First-principles data

Crystal	Symmetry	Case	Functional	Result
tetragonal GaSb (gallium(III) antimonide)	I-4m2	neutral antisite Sb on the Ga sublattice, 32-site supercell	PBE	density of states within about 0.4 eV of the Fermi energy 0.443 states/eV per atom
monoclinic ordered W0.5Mo0.5Te2	P2_1/m	neutral Te vacancy defect (site 2 of 4), 24-site supercell	optB88-vdW	density of states within about 0.4 eV of the Fermi energy 0.388 states/eV per atom
monoclinic Si4GeC3	Pm	-	LDA	density of states within about 0.4 eV of the Fermi energy 0.135 states/eV per atom
orthorhombic Fe4O3F5	Amm2	-	PBE	density of states within about 0.4 eV of the Fermi energy 0.375 states/eV per atom; spin polarization near the Fermi level -3.60 %; max. atomic spin moment ms 3.759 μB